Calculated properties

A (100) slab of Mn-Fe-Ni compound MnFeNi2 (I-4m2, no. 119) (5.3-Å-thick slab) was studied in PBE, where its net magnetic moment μ equals 1.96 μB per atom.